Simulation summary

We ran r2SCAN+U on Mg4Mn5Te3O18 (C2/c) and found that its electron effective mass m_n* (density of states) is 0.39 mₑ, its 300 K effective density of conduction-band states N_C is 6.2e+18 cm⁻³, its separation between the lowest conduction band and the next one of the same spin is 1.18 eV, its valence-band hole effective mass is 40 mₑ, its m_dh* is 18 mₑ and its effective DOS N_v (T = 300 K) is 1.9e+21 cm⁻³. When monoclinic Na2HgGe2S6 (Cc) is calculated with DFT-r2SCAN, the number of 5d electrons per mercury atom in filled states is 9.9, the Hg 5d-band center vs. VBM (occupied states) is -5.90 eV, the number of 4s electrons per germanium atom in filled states is 1.2, the Ge 4s-band center vs. VBM (occupied states) is -9.99 eV, the number of 4p electrons per germanium atom in filled states is 2.2 and the number of 3p electrons per sulfur atom in filled states is 4.8.